DFT results

At the r²SCAN with HSE06's shift level, amorphous Ge26Si7Te67 (at.%) (remark: a learned potential made the glass) shows a refractive index at a wavelength of 1550 nm of 4.044. At the r²SCAN+rVV10 level, amorphous SiO0.211N1.193 (remark: a learned potential made the glass) shows a Cahill-Watson-Pohl minimum thermal conductivity at T = 300 K of 1.6 W m-1 K-1, a high-temperature limit of the Cahill-Pohl minimum thermal conductivity of 2.3 W m-1 K-1, a longitudinal speed of sound of 9.66 km/s and a shear sound velocity of 5.60 km/s. According to r²SCAN, amorphous La0.54Al0.46O0.947N0.368 (remark: a learned potential made the glass) has a static dielectric constant of 20.201. According to r²SCAN+rVV10, amorphous (Al2O3)0.6(HfO2)0.24(SrO)0.16 (remark: a learned potential made the glass) has a Cahill-Watson-Pohl minimum thermal conductivity at T = 300 K of 1.2 W m-1 K-1, a high-temperature limit of the Cahill-Pohl minimum thermal conductivity of 1.4 W m-1 K-1, a longitudinal speed of sound of 6.22 km/s and a shear sound velocity of 3.40 km/s.